Calculated properties

near-interface V_Si in a SiO₂/Si₀.₇₅Ge₀.₂₅(110) stack (Si₀.₇₅Ge₀.₂₅ strained to Si), 4.7 Å deep in Si₀.₇₅Ge₀.₂₅ from interface 1, site coordinated by 1 Ge and 3 Si | HSE06 hybrid DFT (remark: one site in one model; this method missed its lab check) | transition level above valence band of Si0.75Ge0.25 (0/-1): 0.64 eV | transition level below conduction band of Si0.75Ge0.25 (0/-1): 0.26 eV | transition level above valence band of amorphous SiO2 (0/-1): 4.46 eV | transition level below conduction band of amorphous SiO2 (0/-1): 3.02 eV | transition level above valence band of Si0.75Ge0.25 (-1/-2): 0.85 eV | transition level below conduction band of Si0.75Ge0.25 (-1/-2): 0.05 eV